We ran Boltzmann equation in r2SCAN+U on scheelite-type SrMoO4 in I41/a and found that its fraction of the lattice thermal conductivity from wave-like tunneling at room temperature in r2SCAN with a Hubbard U correction is 7 %, its κ_lat anisotropy ratio (max/min) at room temperature from BTE calculations using r2SCAN with a Hubbard U correction is 1.16, its lattice thermal conductivity along the least conductive direction at room temperature (BTE, r2SCAN+U) is 3.33 W/(m·K), its mean relative phonon linewidth at room temperature (r2SCAN+U) is 2.1 % and its average lattice thermal conductivity at room temperature from the Boltzmann transport equation with r2SCAN+U is 3.69 W/(m·K). Experimentally, SrMoO4 (I41/a) has a thermal conductivity of 4.2 W/(m K) (tetragonal, single crystal, along c, 300 K).